Computed values

crystal & symmetry & system & experimental value & method & computed band gap [eV] \\
\hline
FeV$_{2}$S$_{6}$ & C2/m, No. 12 & - & - & HSE06+D3(BJ) & 0.00 \\
Ba5SrTi4O14 & Amm2 & at 3 GPa & - & DFT-LDA & 1.88 \\
rock-salt YSe & Fm-3m & -0.8% uniaxial strain along [001] & unstrained YSe (Fm-3m): band gap = 0 eV (a metal, no gap) & GGA-PBEsol & 0.00 \\
ZnN$_{6}$ & C2, No. 5 & (001) biaxial strain, ε = -3% & - & DD-r2SCANH & 6.57 \\